* TaV2N (space group C2/m, #12): HSE06 compression modulus 266 GPa
* Ba4Zr3PbO12 (space group Im-3m, #229): SevenNet-l3i5 (machine-learned potential) compression modulus 143 GPa